Ti2CSi in P21/m, (100) surface, 9.3 Å film; AM05 (remark: doubtful: it includes the strain energy of another functional's geometry); surface energy: 1.64 J/m2
ordered Hf₀.₅Zr₀.₅O₂(110) slab in No. 88, 3.6 Å film; PBE; surface energy: 0.81 J/m2
pilsenite (Bi₄Te₃), (112̄0) surface, 4.4 Å film; SevenNet-l3i5 (machine-learned potential); surface energy: 0.22 J/m2
LiGaS₂ (lithium thiogallate) in No. 160, (112̄0) surface, 3.6 Å film; PBE; surface energy: 0.02 J/m2
baddeleyite-type hafnium oxide(010) slab, 10.3 Å film; PBE (remark: doubtful: it includes the strain energy of another functional's geometry); surface energy: 2.53 J/m2
MnCoSeTe(112̄0) slab in No. 156, 8.0 Å film; LDA (remark: doubtful: it includes the strain energy of another functional's geometry); surface energy: 0.79 J/m2
2H-LiNbS2 in P63/mmc, (10-10) surface, 5.8 Å film; PBE (remark: doubtful: it includes the strain energy of another functional's geometry); surface energy: 1.38 J/m2
B1 yttrium nitride(001) slab, 9.8 Å film; PBE; surface energy: 0.99 J/m2
AgCu₂Sn intermetallic in No. 59, (100) surface, 8.8 Å film; PW91 (remark: doubtful: it includes the strain energy of another functional's geometry); surface energy: 0.79 J/m2
cubic lutetium dihydride(110) slab, 8.8 Å film; PET-OMat-S (machine-learned potential); surface energy: 1.12 J/m2
chalcopyrite silver gallium selenide(110) slab, 6.3 Å film; PBEsol; surface energy: 0.33 J/m2
indium aluminum oxide InAlO₃ in No. 161, (112̄0) surface, 10.3 Å film; PBE+D3 (remark: doubtful: it includes the strain energy of another functional's geometry); surface energy: 1.59 J/m2